Computed values

We ran PET-OMAD-S (machine-learned potential) on Mg2Zn3CdSe4Te2 [Cm] and found that its S-wave velocity of the polycrystalline material is 1.909 km s⁻¹ and its ΘD (elastic) is 213.9 K.